Computed values

Task: estimate the r²SCAN+rVV10 result for K3YBi2Te6 (space group C2/m).
Answer: average volume of potassium atoms by Bader partitioning 22.6 Å3, average volume of yttrium atoms by Bader partitioning 16.8 Å3, average volume of bismuth atoms by Bader partitioning 26.4 Å3 and average volume of tellurium atoms by Bader partitioning 49.0 Å3

Task: estimate the r2SCAN result for ScY$_{2}$C$_{2}$ (space group C2/m).
Answer: average volume of yttrium atoms by Bader partitioning 16.6 Å3, average volume of scandium atoms by Bader partitioning 14.7 Å3 and average volume of carbon atoms by Bader partitioning 21.9 Å3

Q: What does r2SCAN give for Y$_{5}$SeS$_{4}$ (space group C2/m)?
A: The average volume of yttrium atoms by Bader partitioning is 15.5 Å3, the average volume of selenium atoms by Bader partitioning is 30.4 Å3 and the average volume of sulfur atoms by Bader partitioning is 27.2 Å3.

Task: estimate the r2SCAN result for RhPdZnIn (space group Pmmm).
Answer: average volume of rhodium atoms by Bader partitioning 17.6 Å3, average volume of palladium atoms by Bader partitioning 17.2 Å3, average volume of zinc atoms by Bader partitioning 11.9 Å3 and average volume of indium atoms by Bader partitioning 14.5 Å3

Q: What does r2SCAN give for AgPd$_{2}$Si$_{4}$ (space group R-3m)?
A: The average volume of palladium atoms by Bader partitioning is 18.5 Å3, the average volume of silver atoms by Bader partitioning is 19.6 Å3 and the average volume of silicon atoms by Bader partitioning is 15.0 Å3.

Q: What does r2SCAN give for YTiAsO (space group P4/nmm)?
A: The average volume of yttrium atoms by Bader partitioning is 13.9 Å3, the average volume of titanium atoms by Bader partitioning is 12.4 Å3, the average volume of arsenic atoms by Bader partitioning is 30.2 Å3 and the average volume of oxygen atoms by Bader partitioning is 13.3 Å3.

Q: What does r²SCAN+rVV10 give for C9H4I2OS2 (space group P21/c)?
A: The average volume of carbon atoms by Bader partitioning is 10.8 Å3, the average volume of hydrogen atoms by Bader partitioning is 6.0 Å3, the average volume of oxygen atoms by Bader partitioning is 17.4 Å3, the average volume of sulfur atoms by Bader partitioning is 25.3 Å3 and the average volume of iodine atoms by Bader partitioning is 45.1 Å3.

Task: estimate the r²SCAN+rVV10 result for AgK$_{2}$GeCl$_{5}$ (space group Cmc2$_{1}$).
Answer: average volume of potassium atoms by Bader partitioning 21.1 Å3, average volume of silver atoms by Bader partitioning 21.6 Å3, average volume of germanium atoms by Bader partitioning 19.3 Å3 and average volume of chlorine atoms by Bader partitioning 31.5 Å3

Q: What does r²SCAN+rVV10 give for C$_{4}$H$_{8}$BrNO$_{2}$ (space group P2$_{1}$2$_{1}$2$_{1}$)?
A: The average volume of carbon atoms by Bader partitioning is 7.1 Å3, the average volume of hydrogen atoms by Bader partitioning is 5.0 Å3, the average volume of oxygen atoms by Bader partitioning is 16.2 Å3, the average volume of nitrogen atoms by Bader partitioning is 12.9 Å3 and the average volume of bromine atoms by Bader partitioning is 40.6 Å3.

Task: estimate the r2SCAN result for ZnYCa (space group I4mm).
Answer: average volume of calcium atoms by Bader partitioning 17.6 Å3, average volume of yttrium atoms by Bader partitioning 31.2 Å3 and average volume of zinc atoms by Bader partitioning 35.9 Å3

Task: estimate the r2SCAN result for CrTiSi (space group Pnma).
Answer: average volume of titanium atoms by Bader partitioning 10.6 Å3, average volume of chromium atoms by Bader partitioning 12.7 Å3 and average volume of silicon atoms by Bader partitioning 19.1 Å3

Q: What does r²SCAN+rVV10 give for Al$_{4}$AgSe$_{7}$ (space group Pmn2$_{1}$)?
A: The average volume of silver atoms by Bader partitioning is 27.8 Å3, the average volume of aluminum atoms by Bader partitioning is 6.4 Å3 and the average volume of selenium atoms by Bader partitioning is 37.6 Å3.

Q: What does r2SCAN give for AlNb$_{2}$Ta$_{3}$ (space group Cmmm)?
A: The average volume of tantalum atoms by Bader partitioning is 19.0 Å3, the average volume of niobium atoms by Bader partitioning is 16.9 Å3 and the average volume of aluminum atoms by Bader partitioning is 14.8 Å3.

Q: What does r²SCAN+rVV10 give for Ag$_{2}$TlAsCl$_{6}$ (space group R3)?
A: The average volume of thallium atoms by Bader partitioning is 31.2 Å3, the average volume of silver atoms by Bader partitioning is 19.7 Å3, the average volume of arsenic atoms by Bader partitioning is 14.5 Å3 and the average volume of chlorine atoms by Bader partitioning is 28.6 Å3.

Q: What does r2SCAN give for Sc4HfIr5 (space group P4/mmm)?
A: The average volume of scandium atoms by Bader partitioning is 9.6 Å3, the average volume of hafnium atoms by Bader partitioning is 11.9 Å3 and the average volume of iridium atoms by Bader partitioning is 23.6 Å3.

Task: estimate the r²SCAN+rVV10 result for ZnDyCsS$_{3}$ (space group Cmcm).
Answer: average volume of cesium atoms by Bader partitioning 36.4 Å3, average volume of dysprosium atoms by Bader partitioning 15.3 Å3, average volume of zinc atoms by Bader partitioning 12.9 Å3 and average volume of sulfur atoms by Bader partitioning 31.7 Å3

Task: estimate the r2SCAN result for Cu$_{4}$ZrHf$_{2}$Ge$_{4}$ (space group Immm).
Answer: average volume of hafnium atoms by Bader partitioning 14.4 Å3, average volume of zirconium atoms by Bader partitioning 15.0 Å3, average volume of copper atoms by Bader partitioning 13.1 Å3 and average volume of germanium atoms by Bader partitioning 18.6 Å3

Task: estimate the r2SCAN result for Mo$_{2}$AlNaO$_{8}$ (space group C2/c).
Answer: average volume of sodium atoms by Bader partitioning 8.9 Å3, average volume of aluminum atoms by Bader partitioning 3.2 Å3, average volume of molybdenum atoms by Bader partitioning 10.9 Å3 and average volume of oxygen atoms by Bader partitioning 16.6 Å3

Q: What does r2SCAN give for C15 Fe$_{2}$Hf (space group Fd-3m)?
A: The average volume of hafnium atoms by Bader partitioning is 14.4 Å3 and the average volume of iron atoms by Bader partitioning is 14.5 Å3.

Task: estimate the r2SCAN result for cubic Laves phase Pd$_{2}$Sr (space group Fd-3m).
Answer: average volume of strontium atoms by Bader partitioning 17.8 Å3 and average volume of palladium atoms by Bader partitioning 21.4 Å3

Task: estimate the r²SCAN+rVV10 result for La7C3I10 (space group P-1).
Answer: average volume of lanthanum atoms by Bader partitioning 23.7 Å3, average volume of carbon atoms by Bader partitioning 16.2 Å3 and average volume of iodine atoms by Bader partitioning 47.9 Å3

Task: estimate the r2SCAN result for Pb$_{2}$NaRb$_{3}$F$_{9}$ (space group P-3m1).
Answer: average volume of rubidium atoms by Bader partitioning 27.9 Å3, average volume of sodium atoms by Bader partitioning 7.8 Å3, average volume of lead atoms by Bader partitioning 18.4 Å3 and average volume of fluorine atoms by Bader partitioning 17.7 Å3

Task: estimate the r²SCAN+rVV10 result for Fr$_{4}$IBr$_{3}$ (space group Cmmm).
Answer: average volume of francium atoms by Bader partitioning 46.8 Å3, average volume of iodine atoms by Bader partitioning 61.2 Å3 and average volume of bromine atoms by Bader partitioning 49.4 Å3

Q: What does r2SCAN give for Al$_{2}$C$_{3}$N$_{6}$ (space group R-3c)?
A: The average volume of aluminum atoms by Bader partitioning is 3.5 Å3, the average volume of carbon atoms by Bader partitioning is 5.6 Å3 and the average volume of nitrogen atoms by Bader partitioning is 15.5 Å3.

Task: estimate the r2SCAN result for TaTiC$_{2}$ (space group R-3m).
Answer: average volume of titanium atoms by Bader partitioning 7.9 Å3, average volume of tantalum atoms by Bader partitioning 10.5 Å3 and average volume of carbon atoms by Bader partitioning 12.1 Å3

Q: What does r2SCAN give for Al$_{3}$Cu$_{2}$NiTiSc$_{2}$ (space group Amm2)?
A: The average volume of scandium atoms by Bader partitioning is 11.1 Å3, the average volume of titanium atoms by Bader partitioning is 11.5 Å3, the average volume of nickel atoms by Bader partitioning is 25.2 Å3, the average volume of copper atoms by Bader partitioning is 22.8 Å3 and the average volume of aluminum atoms by Bader partitioning is 11.9 Å3.

Task: estimate the r²SCAN+rVV10 result for SnHgCu$_{2}$Se$_{4}$ (space group Pmn2$_{1}$).
Answer: average volume of copper atoms by Bader partitioning 15.3 Å3, average volume of mercury atoms by Bader partitioning 26.2 Å3, average volume of tin atoms by Bader partitioning 21.9 Å3 and average volume of selenium atoms by Bader partitioning 28.9 Å3

Task: estimate the r2SCAN result for Cu2PdSi (space group Cmcm).
Answer: average volume of copper atoms by Bader partitioning 11.5 Å3, average volume of palladium atoms by Bader partitioning 16.2 Å3 and average volume of silicon atoms by Bader partitioning 11.7 Å3

Task: estimate the r2SCAN result for CsScS$_{2}$O$_{8}$ (space group P-3m1).
Answer: average volume of cesium atoms by Bader partitioning 36.2 Å3, average volume of scandium atoms by Bader partitioning 8.3 Å3, average volume of sulfur atoms by Bader partitioning 3.5 Å3 and average volume of oxygen atoms by Bader partitioning 17.0 Å3

Task: estimate the r2SCAN result for Ga$_{2}$Ni$_{6}$Y$_{3}$ (space group Im-3m).
Answer: average volume of yttrium atoms by Bader partitioning 16.5 Å3, average volume of nickel atoms by Bader partitioning 14.5 Å3 and average volume of gallium atoms by Bader partitioning 17.6 Å3

Task: estimate the r2SCAN result for Al$_{6}$Zr$_{10}$O (space group P-31m).
Answer: average volume of zirconium atoms by Bader partitioning 17.7 Å3, average volume of aluminum atoms by Bader partitioning 23.4 Å3 and average volume of oxygen atoms by Bader partitioning 11.5 Å3

Task: estimate the r2SCAN result for Ti$_{8}$CuN$_{4}$ (space group C2/m).
Answer: average volume of copper atoms by Bader partitioning 21.4 Å3, average volume of titanium atoms by Bader partitioning 11.8 Å3 and average volume of nitrogen atoms by Bader partitioning 11.3 Å3